Calculations on orthorhombic TlInZnSiTe4 (space group I222, #23) (under uniaxial strain of +1.5% in the [100] direction) with BEEF-vdW (remark: without LO-TO splitting) yield a highest-frequency Γ mode without LO–TO splitting of 329 cm⁻¹.

With rev-vdW-DF2, we obtain for rhombohedral Ir4Ni (space group R-3m, #166) (-3% biaxial strain parallel to (0001)) a density of electronic states g(E) within roughly 0.2 eV on either side of the Fermi level of 1.168 states/eV per atom.

Calculations on trigonal AuSbAs (space group P3m1, #156) with PET-OMAD-S (machine-learned potential) yield an E_form of 0.01 eV per atom.

With DFT-HSE06, we obtain for orthorhombic Ca2FeO3 (space group Immm, #71) (remark: not the ground state) an E_form of -2.47 eV per atom.

With MACE-MPA-0 (machine-learned potential), we obtain for tetragonal Pt4Cu (space group I4/mmm, #139) an average volume per atom of 15.0 Å³/atom.

With DFT (LDA), we obtain for tetragonal aluminum tantalate (space group I41md, #109) a computed smallest direct gap of 2.558 eV.

Calculations on triclinic Cu4Zn2Si2Se5S3 (space group P1, #1) (strained +2.25% in shear between [001] and [100]) with DFT-r2SCAN yield a computed smallest direct gap of 1.266 eV.

With LDA+U, we obtain for hexagonal delafossite ScCuO2 a direction-averaged optical dielectric constant of 5.301, a long-wavelength index of refraction (isotropic average) of 2.302 and a birefringence (ne − no) of -0.113.